Task: estimate the r²SCAN+U+rVV10 result for Tl<sub>2</sub>FeCl<sub>2</sub>F<sub>2</sub> (C2/m).
Answer: hole density of states mass 22 m_e, effective density of valence states at 300 K 2.6e+21 per cm³ and distance to the next valence band of its spin 0.70 eV